First-principles data

The recoil ejection of HfF2 from the surface of m-HfO₂(1̄11) (bare, then O exchanged for 2 F, 10.7/nm²) (single trajectory, 10.88 eV kick to the whole HfF₂ group along the outward normal (4 Hf-F surface bonds, Hf 1.63 Å below the topmost atom), 1.31 nm² cell at 0 K, fragment taken as the kicked atoms with the ligands they carried, less any lost on the way) was studied in r²SCAN molecular dynamics (remark: may be off, as the trajectory didn't conserve energy well), where its rise of the departing fragment at 179.97 fs equals 3.53 angstrom.